Simulation summary

Q: What does DFT (PBEsol) give for Ba$_2$SrZrAl$_2$O$_9$ [P$\bar{3}$m1]?
A: The density of states within about 0.4 eV of the Fermi level is 0.680 states/eV per atom, the shear modulus (Hill average) is 80.53 GPa, the Young's modulus (Hill average) is 205.7 GPa, the elastic constant C11 is 265.4 GPa, the elastic constant C12 is 100.5 GPa and the elastic constant C13 is 97.30 GPa.